At the PET-OMat-S (machine-learned potential) level, Cu2Fe3Co3 (Cmmm) (remark: without LO-TO splitting) shows a highest zone-center phonon frequency of 279 cm-1. According to GGA-PBEsol, Co5Ge2Si3 (P2/m) has a lattice constant a of 6.193 Å, a lattice constant b of 2.718 Å, a lattice constant c of 6.591 Å, a density of 7.864 g/cm³, a mean distance to the nearest neighbour of 2.382 Å and a β of the conventional cell of 93.84 °. According to MACE-MPA-0 (machine-learned potential), Zn2MgTe3 (Cm) has a formation energy of -0.62 eV/atom. According to r²SCAN, D022-Al3Mg (I4/mmm) has a volume of 17.3 Å³/atom.